First-principles data

Ba7 Bi3 Na1 Te3 in R3 by r2SCAN+rVV10 → volume 40.7 Å^3/atom